Calculated properties

With HSE06, we obtain for RhRuCaAs$_2$ (I$\bar{4}$m2) a bulk modulus K of 109 GPa.

With r2SCAN, we obtain for AgSrO$_2$ (P4/mmm) (+1.6% uniaxial strain along [001]) a volume per atom of 15.0 A^3/atom.

Calculations on GaCsAsH (P3m1) with PBEsol yield a volume per atom of 23.8 A^3/atom.

With GW (G0W0@HSE06), we obtain for AuKGe$_2$ (P4/mmm) a calculated energy gap of 1.47 eV.

Calculations on Ga$_2$In$_2$P$_3$As (P3m1) with PBEsol yield a formation energy of -0.26 eV per atom.

Calculations on GaB$_4$As$_4$Sb (I$\bar{4}$) with PET-OMAD-S (machine-learned potential) yield a Debye temperature Θ$_D$ from the average sound velocity of 497.6 K.

Calculations on Sn$_3$As$_2$P (C2/m) with r²SCAN+rVV10 yield a m$_e$* of 0.09 m_e.

With PBEsol, we obtain for Ni5Pb (R32) an elastic tensor component C$_{13}$ of 125.8 GPa, an elastic tensor component C$_{33}$ of 297.4 GPa, an elastic tensor component C$_{44}$ of 48.79 GPa, a maximum local spin moment of 0.159 Bohr magnetons, a Poisson's ratio (Hill) of 0.358 and an isotropic aggregate V$_P$ of 4.812 km s⁻¹.

With PBEsol, we obtain for SrThF6 (R-3) a volume per atom of 24.8 A^3/atom.

Calculations on InZnZr$_2$ (I4/mmm) with PBEsol yield an elastic tensor component C$_{13}$ of 89.90 GPa, an elastic tensor component C$_{33}$ of 151.5 GPa, an elastic tensor component C$_{44}$ of 89.49 GPa, a direction-averaged ω$_p$ of 4.541 eV, an ω$_p$ (basal plane) of 5.051 eV and an intraband plasma frequency ω$_p$ (E ∥ c) of 3.292 eV.

With PBEsol, we obtain for Ga$_4$In$_3$P$_6$As (R3m) a harmonic average of the effective mass of holes over crystal directions of 0.161 m_e.

Calculations on InAl4P3As2 (Imm2) (-1.2% biaxial strain in the (001) plane) with HSE06 yield a lattice parameter along the a axis of 3.939 angstrom, a unit-cell edge length b of 19.69 angstrom, a lattice parameter c of 5.708 angstrom, a density of 3.492 g/cm³, a nearest-neighbor distance averaged over all atoms of 2.391 angstrom and a distance from aluminum to the closest atom in its first coordination shell of 2.354 angstrom.

With PBEsol, we obtain for NbAs (I41md) (+1% biaxial strain in the (110) plane) a wavenumber of the lowest-lying optical phonon at the Brillouin zone centre (negative if imaginary) of 146.2 cm^-1.

Calculations on K2TlCl3 (Immm) with SevenNet-0 (machine-learned potential) yield a volume per atom of 33.0 A^3/atom.

With rVV10, we obtain for GaTaSeCl$_4$ (C2) (-3% uniaxial strain along [100], other dimensions held) an E$_{strained}$ − E$_{unstrained}$ of 3.088 meV/atom and a stress along the uniaxial loading direction (positive for tension) of -1.306 GPa.

Calculations on BiBaSe$_3$ (C2/m) with PBEsol yield a wavenumber of the lowest-lying optical phonon at the Brillouin zone centre (negative if imaginary) of 36.09 cm^-1.

With r2SCAN, we obtain for MoTiSi (Fmmm) (on the lattice of ZrMoSi) (remark: doubtful) an electron-phonon interaction constant lambda of 0.958 and a mean free path of electrons at 300 K of 1.468 nm.

With mBEEF, we obtain for Zn$_6$SSe$_5$ (P3m1) (remark: doubtful: it includes the strain energy of another functional's geometry) a formation energy of -0.75 eV per atom.

With r2SCAN, we obtain for Mo$_3$Si$_2$ (P4/mbm) a D(E) averaged from about 0.2 eV below to about 0.2 eV above E$_F$ of 0.559 states/eV per atom.

Calculations on Cu$_4$LaBa (P6/mmm) (on the lattice of BaLaZn4) with PBEsol (remark: without LO-TO splitting) yield a highest-frequency Γ mode without LO–TO splitting of 124 cm^-1.

With r²SCAN+D3(BJ), we obtain for AgLiGeO$_3$ (P2$_1$2$_1$2$_1$) a m$_e$* of 0.44 m_e.

With r2SCAN, we obtain for RuLuNaH$_6$ (F$\bar{4}$3m) (+4.5% shear strain between [110] and [001]) an E$_{strained}$ − E$_{unstrained}$ of 2.965 meV/atom and a τ$_{shear}$ of 2.325 GPa.

Calculations on TiMo3 (Fm-3m) with HSE06 yield a D(E) averaged from about 0.2 eV below to about 0.2 eV above E$_F$ of 0.709 states/eV per atom and a ⟨v$_F$⟩ of 6.359 10⁵ m/s.

With LDA, we obtain for ZnNiPtAg (I$\bar{4}$m2) a calculated energy gap of 0.00 eV.

Calculations on MoW$_2$TaSi$_8$ (Pmmm) with LDA (remark: doubtful: it includes the strain energy of another functional's geometry) yield a formation energy of -0.47 eV per atom.

With PET-OMat-S (machine-learned potential), we obtain for FeRh4Ge3 (P4/mmm) (on the lattice of FeCo4Ge3) (remark: without LO-TO splitting) a highest-frequency Γ mode without LO–TO splitting of 278 cm^-1.

With PBEsol, we obtain for AlPt$_2$Sc$_3$ (Immm) (-1% biaxial strain in the (001) plane) a D(E) averaged from about 0.2 eV below to about 0.2 eV above E$_F$ of 0.643 states/eV per atom, an E$_{strained}$ − E$_{unstrained}$ of 1.852 meV/atom and a mean in-plane stress (negative in compression) of -1.729 GPa.

Calculations on Ir$_3$Fe (P4/mmm) (+1.5% biaxial strain in the (001) plane) with BEEF-vdW yield a D(E) averaged from about 0.4 eV below to about 0.4 eV above E$_F$ of 1.126 states/eV per atom, a maximum local spin moment of 2.777 Bohr magnetons, an E$_{strained}$ − E$_{unstrained}$ of 8.193 meV/atom and a mean in-plane stress (negative in compression) of 6.018 GPa.

With r2SCAN, we obtain for B$_4$P$_2$BiSb (P$\bar{4}$m2) a formation energy of 0.21 eV per atom.

Calculations on Cd2BeZnS3Se (Pm) with HSE06 (remark: doubtful: it includes the strain energy of another functional's geometry) yield a Cd$_2$Zn$_2$S$_3$Se–Cd$_2$Be$_2$S$_3$Se mixing energy (Amm2 endmembers as reference) of 14.49 meV/atom.

Calculations on Zn$_3$CdSeTe$_3$ (R3m) with PET-OMAD-S (machine-learned potential) yield a volume per atom of 28.0 A^3/atom.

With HSE06, we obtain for LaYO3 (R-3) a calculated E$_g$ (direct) of 5.898 eV.